Pr2NiGaO6 (P-1)
functional: r2SCAN
remark: 4f moments left out
maximum local magnetic moment: 1.36 μB
saturation magnetisation μ_0M_s: 0.00 T
min(E_non-FM) − EFM: -20.8 meV per magnetic atom

Tl4Cu2Fe4O9 (P-1)
functional: r2SCAN
maximum local magnetic moment: 3.53 μB
saturation magnetisation μ_0M_s: 0.00 T
min(E_non-FM) − EFM: -384 meV per magnetic atom

BeAlBC2 (P2/m)
functional: HSE06
computed energy band gap: 1.7 eV

Ca5Ir2N6 (I4/mmm)
functional: r2SCAN
average volume per atom: 16 Å3/atom

CdI2 (R-3m)
functional: HSE06+D3
computed energy band gap: 3.2 eV
experimental value: CdI2 (hexagonal): band gap 3.47 eV

MgInF3 (Pm-3m)
functional: r2SCAN
average volume per atom: 14 Å3/atom

LiLaGe (P-62m)
functional: r2SCAN
average volume per atom: 24 Å3/atom

LiTl2TaTe4 (I-42m)
functional: r2SCAN+rVV10
average volume per atom: 32 Å3/atom

LiRuO2 (Pnnm)
functional: r2SCAN
formation enthalpy: -1.4 eV/atom

Be2P2O7 (C2), element: O
functional: r2SCAN+rVV10, harmonic
lowest Γ-point optical phonon frequency (r2SCAN, negative if imaginary): 155 cm^-1
maximum Γ-point phonon frequency ω_max (r²SCAN, no non-analytic term correction): 1226 cm^-1
ω_min at cell-doubling q-points (r2SCAN, negative if imaginary): 25 cm^-1
max. phonon freq. (r2SCAN): 1314 cm^-1
centre of gravity of the r²SCAN vibrational density of states: 600 cm^-1
ω_upper/ω_lower of the lowest phonon gap (r2SCAN, 1 if none): 1.06

Cs2CaO2 (Ibam)
functional: r2SCAN
magnetic moment per atom: 0.0 μ_B/atom

LaMgCoIn4 (P4/mmm)
functional: r2SCAN
calculated density: 6.96 g/cc
energy of cohesion: 3.12 eV/atom
total DOS at the Fermi energy: 0.47 per eV per atom